DFT results

According to HSE06, a Hf–P defect pair (HfSi–PSi) in quartz (O$_2$Si) (P3$_2$21) has an association energy ((Hf$_\text{Si}$–P$_\text{Si}$)$^{+}$ formed from Hf$_\text{Si}^{0}$ + P$_\text{Si}^{+}$, positive means attraction) of 0.36 eV.
At the r²SCAN level, a (111)-oriented surface of orthorhombic Ba$_3$Sn$_5$ (Cmcm) (top layer Ba, then Ba and Sn) shows an outward displacement of the outermost Ba atoms relative to the slab centre of -0.31 Å.
At the HSE06 level, the (102) surface of Cu[B(OH)4]Cl (P4/n) (ending in half a plane of H over O (out of OH), half a plane of Cu2O2H2Cl2, H (out of OH), BO, O, half a plane of H and 2 H, from the bulk band edges) shows an ionisation energy of 7.64 eV.
At the r2SCAN+U level, a (011)-oriented surface of anapaite (Ca$_2$Fe(PO$_4$)$_2$·4H$_2$O) (top layer CaH, then 2 O) shows a m$_{loc}$ of the uppermost Fe sites of 3.42 Bohr magnetons.
At the r²SCAN level, a (100)-oriented surface of antiperovskite Mg$_3$NSb (top layer a half layer of MgSb, then Mg$_2$N, from the bulk band edges) shows an ionisation energy of 4.66 eV.
At the r2SCAN with HSE06 band edges level, a Cu vacancy (VCu) in monoclinic CdCu$_2$GeSSe$_3$ (Cm) shows an E(0/-) - E$_{VBM}$ of 0.04 eV and an E$_{CBM}$ - E(0/-) of 0.98 eV.
At the r2SCAN on a learned potential's paths level, Ba migration by the interstitial mechanism in tetragonal BaTiO3 (P4mm) (charge: 2, path: the easiest) shows a migration energy ΔE$_m$ of 0.44 eV.
According to r²SCAN, a (101)-oriented surface of orthorhombic Ge$_2$Pt (Pnnm) (top layer Ge, then Pt) has a direction-averaged surface stress (tensile positive) of 0.4 N/m.
According to r2SCAN+rVV10, a statistically disordered mixed crystal of Sn$_{0.619}$Mo$_{0.381}$S$_2$ (P$\bar{3}$m1) has a cell volume per atom of 21.8 Å3/atom.
According to HSE06, a C–O defect pair (C$_\text{N}$–O$_\text{i}$) in beta-N$_4$Si$_3$ has an association energy (Fermi energy at the valence band edge, positive means attraction) of 2.59 eV and an association energy (neutral pair from neutral constituents, positive means attraction) of 1.90 eV.
At the r²SCAN level, a (0001)-oriented surface of trigonal BaP$_2$Pd$_2$Sr (P$\bar{3}$m1) (top layer a half layer of Ba, then PdP) shows an outward displacement of the outermost Ba atoms relative to the slab centre of -0.39 Å.
According to r2SCAN+rVV10, a (10$\bar{1}$0)-oriented surface of hexagonal HgK$_6$Se$_4$ (P6$_3$mc) (top layer K, then 2 K) has a direction-averaged surface stress (tensile positive) of -0.1 N/m.
According to HSE06, a (110)-oriented surface of chalcopyrite BCuSe$_2$ (top layer Se, then CuB, from the bulk band edges) has an electron affinity χ of 3.00 eV.
At the HSE06 level, interstitial H (H$_\text{i}$) in monoclinic Ba$_2$S$_4$Ti (P2$_1$/m) shows an E(+/-) - E$_{VBM}$ of 2.16 eV and an E$_{CBM}$ - E(+/-) of 1.14 eV.
According to r²SCAN, a (013)-oriented surface of orthorhombic Al$_2$Ba$_3$Si$_2$ (Immm) (top layer Ba, then Al) has an outward displacement of the outermost Ba atoms relative to the slab centre of -0.16 Å.
According to r2SCAN+rVV10 with HSE06 band edges, F on the S site (FS) in monoclinic Ba$_3$Cs$_2$Cu$_2$S$_{10}$Sb$_2$ (C2/m) (Wyckoff position 8j (0.17, 0.26, 0.23)) has an emission linewidth at 300 K for hole capture by the -2 charge state of 0.45 eV.
At the r²SCAN level, a (010)-oriented surface of orthorhombic CuNi$_3$Y$_4$ (Pmm2) (top layer Y$_2$NiCu, then Y$_2$Ni$_2$) shows an electron work function of 3.31 eV.
At the HSE06 level, an Au–Ga defect pair (AuSi–GaSi) in c-Si (remark: another spin is within 0.1 eV) shows a spin magnetic moment in the 0 charge state of 2 Bohr magnetons.
According to r²SCAN, a (001)-oriented surface of tetragonal Au$_2$EuSi$_2$ (I4/mmm) (top layer Si, then Eu) has an electron work function of 4.78 eV.
According to HSE06, a (001)-oriented surface of LuNiO$_3$ perovskite (P2$_1$/c) (top layer a half layer of O, then LuO, from the bulk band edges) has an ionisation energy of 6.47 eV.
At the r2SCAN with HSE06 band edges level, an Al vacancy (VAl) in monoclinic Al$_2$Ge$_2$O$_7$ (C2/c) (under the most favorable growth conditions for the defect) (remark: further charges may be stable) shows an energy of formation for net charge +3 with the electron chemical potential at the VBM of 3.64 eV, an energy of formation for net charge +2 with the electron chemical potential at the VBM of 3.52 eV, an energy of formation for net charge +1 with the electron chemical potential at the VBM of 4.72 eV, an energy of formation for net charge 0 with the electron chemical potential at the VBM of 7.10 eV, an energy of formation for net charge -1 with the electron chemical potential at the VBM of 8.70 eV and an energy of formation for net charge -2 with the electron chemical potential at the VBM of 10.96 eV.
At the r2SCAN+rVV10 level, the (110) surface of C14H16CuN6S2 (Cmc21) (ending in H over H (out of H2S), C, 2 H, N, HS (out of H2S) and 2 C) shows an outward displacement of the outermost H atoms relative to the slab centre of -0.01 Å.
According to HSE06, Cl on S's site next to interstitial H in zinc-blende ZnS (F-43m) (remark: shallow levels aren't counted) has a most negative stable charge state of 0 e.
According to r²SCAN, a (100)-oriented surface of cubic SbSnTa$_6$ (Pm$\bar{3}$) (top layer Ta$_2$Sb, then Ta) has an electron work function of 4.06 eV.